Calculated properties

HSE06 on r²SCAN geometries predicts that an O atom (of a hydroxyl; neighbours Ga at 1.87 Å (which has 4 O), Zn at 2.01 Å (5 O); H at 0.968 Å; 0.97 Å from the defect) at interstitial H (charge -1; as a hydroxyl; nearest metals Ga at 2.4 Å, Zn at 2.5 Å, Ga at 2.6 Å, Zn at 2.6 Å and Zn at 3.0 Å) in amorphous InGaZnO4 of low density (5.24 g/cm³) (remark: such values missed their lab check; a learned potential made the glass; metals trap two of the electrons, and in HSE06 such forms are almost never as stable as charge +1; includes a lasting rearrangement of the glass) has a ¹⁷O C_Q of -6.78 MHz and an EFG tensor asymmetry of 0.68.